Within rVV10, GeBi2Te4 in R-3m is found to have a cell parameter a of 4.434 Å, a c-axis length of 41.85 Å, a D_calc of 7.000 g/cm3, an average distance from each atom to its closest neighbor of 3.092 Å and an average layer-to-layer distance of 13.95 Å. Measurements on it find a = 4.323 Å (trigonal) and a density of 7.512 g/cm³ (trigonal, X-ray density). Within PW91, NiAs2(111) surface in Fm-3m (film 13.4 angstroms in thickness) (remark: doubtful: it includes the strain energy of another functional's geometry) is found to have a surface formation energy of 0.56 J/m^2.